formula; symmetry; case; functional; remark; result
LaPt4CuAlGa; P2/m; -; PET-OMat-S (machine-learned potential); -; E_f -0.81 eV/atom
CrPS3Te; #12; -; rVV10; -; E_f -0.39 eV/atom
Pd6NbSc; #123; -; rMS-RPBEl; -; electronic density of states near the Fermi level (within about 0.4 eV) 0.419 states/eV per atom
RhIrLaSb2 (1 0 0); #129; 4.6 Å thick film; r2SCAN+SOC; doubtful: it includes the strain energy of another functional's geometry; surface energy σ 0.74 J m⁻²
GaTi2C MAX phase; #194; point defect Ir_Ga, sublattice concentration 1/8; HSE; -; electronic density of states near the Fermi level (within about 0.4 eV) 0.375 states/eV per atom
InNi2TiZrSb; #43; -; r2SCAN+rVV10; doubtful: it includes the strain energy of another functional's geometry; E_f -0.63 eV/atom
Ag2Pd4La; #139; point defect Au_Ag, sublattice concentration 1/8; HSE; -; substitutional energy -0.34 eV
ZnHg2S3; #36; -; HISS; -; computed electronic band gap 1.69 eV
Hf3Zr3NbN7; Cm; O substituting for N (site 5 of 7), 1 in 21; r²SCAN; -; "cell parameter a 5.559 Å; b 3.210 Å; lattice parameter c 18.40 Å; doped-site bond distance d_avg, averaged over the 6 nearest neighbours 2.360 Å; volume change per atom 0.153 %"
BiPtLa (11-20); #186; 9.4 Å thick film; GGA-PBEsol; -; electron affinity 3.57 eV
ThCr2Si2-type Co2LaSi2; #139; neutral point defect V_Si, 25-atom supercell, elemental reference states; AM05; doubtful: it includes the strain energy of another functional's geometry; ΔEf 3.83 eV
Mn2Hf (10-10); #194; 8.4 Å thick film; SevenNet-0 (machine-learned potential); -; surface energy σ 2.08 J m⁻²
InSiTe3; #162; -; rev-vdW-DF2; -; E_f -0.19 eV/atom
La2Cu2O5; Pbam; W substituting for La, 1 in 8; TM; doubtful: it includes the strain energy of another functional's geometry; substitutional energy 4.62 eV
In4SrBaO8; #6; -; SevenNet-0 (machine-learned potential); -; "Voigt–Reuss–Hill shear modulus 36.62 GPa; Hill-averaged Young's modulus 97.88 GPa; largest normal-mode wavenumber at the simulation cell's Brillouin-zone center 500.6 1/cm; excess enthalpy over a mechanical mixture of P21/m BaIn2O4 and P21/m SrIn2O4 6.907 meV atom⁻¹; Poisson's ratio (Hill) 0.336; isotropic aggregate VP 4.946 km s⁻¹"
CuIrMg2O6; #146; point defect Cd_Cu, sublattice concentration 1/4; HSE; doubtful: the cell isn't fully relaxed; substitutional energy -1.52 eV
TiV2Mo; F-43m; -; PET-MAD-S 1.6 (machine-learned potential); -; compression modulus 149 GPa
Sn2In2Mg5 (0 0 1); #12; 6.2 Å thick film; HSE; -; computed electronic band gap 0.00 eV
Mo3S4; R-3; Nb substituting for Mo, 1 in 12; HSE; -; computed energy gap between occupied and unoccupied states 0.000 eV
Al3CuY3Si2; #157; point defect Ga_Al, sublattice concentration 1/9; GGA-PBEsol; -; electronic density of states near the Fermi level (within about 0.4 eV) 0.417 states/eV per atom
ZnLaC; #12; point defect Au_Zn, sublattice concentration 1/8; HSE; doubtful: it includes the strain energy of another functional's geometry; substitutional energy -0.71 eV
Ga3Pt3Sc; #148; -; HSE; -; electronic density of states near the Fermi level (within about 0.4 eV) 0.222 states/eV per atom
TaZr2HfSe8; #10; point defect Sb_Se (site 3 of 4), sublattice concentration 1/16; rVV10; doubtful; substitutional energy 1.59 eV
InAuPd (11-20); #166; 8.8 Å thick film; LDA; -; work function 4.73 eV
Ta5Si3; #69; -; HSE03; -; electronic density of states near the Fermi level (within about 0.4 eV) 0.313 states/eV per atom
Al2GaCa2; #12; neutral point defect Ga_Al (9-fold site), 30-atom simulation cell; r2SCAN+SOC; -; electronic density of states near the Fermi level (within about 0.4 eV) 0.412 states/eV per atom
SrSn2Te3; Immm; (010) surface, 9.6 Å film; HSE; -; "average nearest-neighbor distance 3.153 Å; film thickness (nucleus to nucleus) 6.520 Å; minimum interatomic distance 3.043 Å"
Rb2N3I; #127; point defect Se_N (5-fold site), sublattice concentration 1/12; r2SCAN0; doubtful; computed largest gap near EF 2.663 eV
PtRh (0 0 1); #129; 7.7 Å thick film; OFR2; doubtful: it includes the strain energy of another functional's geometry; surface energy σ 1.86 J m⁻²
ordered Zr0.5Ti0.5Se2; #10; point defect Mg_Ti, sublattice concentration 1/4; r2SCAN+rVV10; -; substitutional energy 2.13 eV
In4N2PSb; #38; -; r²SCAN; -; "cell parameter a 3.846 Å; b 8.013 Å; lattice parameter c 11.47 Å"
AgCoZr4; #124; -; r²SCAN; -; E_f -0.11 eV/atom